Computed values

monoclinic Ag₄CuAl₃ (P2/m, no. 10) by EAM (force field) => volume per atom 16.3 Å^3/atom